Calculated properties

Q: What does r²SCAN give for triclinic Li6 O7 Ru2 in P$\bar{1}$?
A: The magnetic moment on the ruthenium atom is 1.14 Bohr magnetons.

Task: estimate the HSE06 result for cubic Ga1 Mo4 Se4 Te4 in F$\bar{4}$3m.
Answer: computed lowest direct bandgap 1.10 eV